DFT results

crystal	space group	method	remark	E_f [eV/atom]
BiSbTe₄	No. 12	PET-MAD-S 1.6 (machine-learned potential)	-	-0.1
NiCoFe₂B₂	No. 28	PBE	doubtful: it includes the strain energy of another functional's geometry	-0.2
ZrTi₂S₆	No. 164	PBE	doubtful: it includes the strain energy of another functional's geometry	-1.4
InCoNi	No. 194	PBEsol	-	0.2